DFT results

Task: estimate the GGA-PBEsol result for NaTaAs2 in I-42d.
Answer: electron band mass 0.87 m₀

Q: What does optB86b-vdW give for In2 S2 Se1 Te1 Zn1 in P1, #1?
A: The electron band mass is 0.14 m₀.

Q: What does mBJ give for O3-NaCoO2 in R-3m?
A: The electron band mass is 1.78 m₀.

Q: What does GGA-PBEsol give for Ag2 Cd1 S2 Se2 Ti1 in Fmm2, #42?
A: The electron band mass is 0.92 m₀.